DFT results

Calculations on the (021) surface of Ho3Ir in Pnma with r2SCAN (remark: perhaps lowered by a distortion) yield a surface energy per unit area of 1.2 J/m^2. Calculations on the (001) face of triclinic CsInHf2O6 in No. 2 with r²SCAN+rVV10 yield a surface energy per unit area of 0.4 J/m^2. Calculations on the (111) face of cubic ThPb3 in No. 221 with PBE yield a surface energy per unit area of 0.5 J/m^2. Calculations on the (001) face of tetragonal CsYRu4As4 in No. 123 (another cut of the same face) with PBE yield a surface energy per unit area of 0.4 J/m^2. With r2SCAN, we obtain for the (01-12) face of rhombohedral LaAgO2 in No. 166 a surface energy per unit area of 0.6 J/m^2. With r²SCAN+rVV10, we obtain for the (10-11) face of hexagonal CsCaP in No. 194 a surface energy per unit area of 0.1 J/m^2. With r²SCAN+rVV10, we obtain for the (001) face of tetragonal Ba2OsO4 in No. 139 a surface energy per unit area of 0.7 J/m^2. Calculations on the (031) face of orthorhombic Mg3PdPt4 in No. 55 with r2SCAN yield a surface energy per unit area of 1.6 J/m^2.